DFT results

With ωB97X-D3(BJ), we obtain for gaseous In(NH2)(NHtBu)2⁺ (doublet, cation of: amidobis(tert-butylamido)indium) a charge on the In atom from Hirshfeld population analysis (HPA) of 0.72 e, a sum of Hirshfeld atomic charges in the amido ligand of -0.14 e, a least positive Hirshfeld charge on one tert-butylamido ligand of -0.01 e, a most positive Hirshfeld charge on one tert-butylamido ligand of 0.42 e, an integrated spin density on the In atom (Hirshfeld partitioning) of 0.02 and a net spin population on the amido moiety in the Hirshfeld scheme of 0.01.